Simulation summary

According to r²SCAN, TaPd4Zn5 (space group P4/mmm) has a unscreened plasma energy of free electrons of 5.17 eV, a least unscreened plasma energy over polarisations of 5.01 eV, a lowest plasmon of 13.05 eV, a plasmonic quality −ε1/ε2 at 633 nm of 0.48, a sunlight absorbed by an opaque piece of 35 % and a daylight through a 10 nm film of 29 %.

At the r²SCAN level, SrPd₂GaSb (space group P4/nmm, No. 129) shows a unscreened plasma energy of free electrons of 4.54 eV, a least unscreened plasma energy over polarisations of 4.26 eV, a lowest plasmon of 12.89 eV, a plasmonic quality −ε1/ε2 at 633 nm of 0.81, a sunlight absorbed by an opaque piece of 38 % and a daylight through a 10 nm film of 45 %.

At the r²SCAN level, CaAu4Zn6 (space group P-6m2) shows a unscreened plasma energy of free electrons of 5.77 eV, a least unscreened plasma energy over polarisations of 4.80 eV, a lowest plasmon of 10.98 eV, a plasmonic quality −ε1/ε2 at 633 nm of 1.4, a sunlight absorbed by an opaque piece of 19 % and a daylight through a 10 nm film of 25 %.

According to r2SCAN+rVV10, SrPdSb₂ (space group Cmcm, No. 63) has a unscreened plasma energy of free electrons of 4.48 eV, a least unscreened plasma energy over polarisations of 2.55 eV, a lowest plasmon of 11.37 eV, a plasmonic quality −ε1/ε2 at 633 nm of 0.12, a sunlight absorbed by an opaque piece of 44 % and a daylight through a 10 nm film of 41 %.

At the r²SCAN level, Y₅MgRu₄ (space group P4/mmm, No. 123) shows a unscreened plasma energy of free electrons of 4.99 eV, a lowest plasmon of 11.53 eV, a plasmonic quality −ε1/ε2 at 633 nm of 0.28, a sunlight absorbed by an opaque piece of 42 %, a daylight through a 10 nm film of 37 % and a width of hyperbolic range of 0.00 eV.

At the r²SCAN level, CuAu₆ (space group P4/mmm, No. 123) shows a unscreened plasma energy of free electrons of 5.98 eV, a plasmonic quality −ε1/ε2 at 633 nm of 1.1, a sunlight absorbed by an opaque piece of 27 %, a daylight through a 10 nm film of 38 %, a width of hyperbolic range of 0.00 eV and a mean interband ε2 from 800 to 2500 nm of 41.

At the r²SCAN level, La₆IrPd₅ (space group Immm, No. 71) shows a unscreened plasma energy of free electrons of 4.48 eV, a least unscreened plasma energy over polarisations of 4.15 eV, a lowest plasmon of 10.85 eV, a sunlight absorbed by an opaque piece of 46 %, a daylight through a 10 nm film of 24 % and a width of hyperbolic range of 0.00 eV.

According to r2SCAN+rVV10, PdBiSb (space group F4̄3m, No. 216) has a unscreened plasma energy of free electrons of 4.15 eV, a lowest plasmon of 14.80 eV, a plasmonic quality −ε1/ε2 at 633 nm of 0.26, a sunlight absorbed by an opaque piece of 28 %, a daylight through a 10 nm film of 17 % and a mean interband ε2 from 800 to 2500 nm of 85.